Within r²SCAN, Mg2ZrFe9 in R-3m is found to have a Drude plasma frequency of 3.64 eV, an rms electron group velocity at EF of 3.33 ×10⁵ m/s, a product of resistivity and mean free path of 16.2 ×10⁻¹⁶ Ω m², a lowest Drude plasma frequency of 3.42 eV, a largest principal plasma frequency of 3.74 eV and a resistivity scaling figure of merit ρλ for the best axis of 15.7 ×10⁻¹⁶ Ω m².
Within r²SCAN, tetragonal InZn4Pd3La2 in P-4m2, #115 is found to have a Drude plasma frequency of 4.40 eV, an rms electron group velocity at EF of 5.01 ×10⁵ m/s, a product of resistivity and mean free path of 14.0 ×10⁻¹⁶ Ω m², a lowest Drude plasma frequency of 3.09 eV, a largest principal plasma frequency of 4.92 eV and a resistivity scaling figure of merit ρλ for the best axis of 11.3 ×10⁻¹⁶ Ω m².
Within r2SCAN+rVV10, Cu3P2S8 in P-3m1 is found to have a Drude plasma frequency of 0.17 eV, an rms electron group velocity at EF of 1.03 ×10⁵ m/s, a lowest Drude plasma frequency of 0.16 eV, a largest principal plasma frequency of 0.18 eV and a transport spin polarisation of 1 %.
orthorhombic Y2C in Cmcm, #63 was studied in r²SCAN, where its Drude plasma frequency equals 1.83 eV, its rms electron group velocity at EF equals 2.71 ×10⁵ m/s, its product of resistivity and mean free path equals 42.0 ×10⁻¹⁶ Ω m², its lowest Drude plasma frequency equals 1.38 eV, its largest principal plasma frequency equals 2.03 eV and its resistivity scaling figure of merit ρλ for the best axis equals 34.1 ×10⁻¹⁶ Ω m².